DFT results

With HSE06 hybrid DFT, we obtain for a vacancy–vacancy defect pair (VLa–VO) in rhombohedral lanthanum aluminium oxide (space group R-3c) (global-minimum configuration found for each charge state) (remark: rough, as the host's stress is far from linear; the supercell may bias an open shell's anisotropy; it may have changed its form; a charge isn't stable at this strain; not checked against measurements) a ΔE<sub>form</sub> (+1% strain, uniaxial stress ∥ [100], q = 0, most stable orientation) of 15 meV.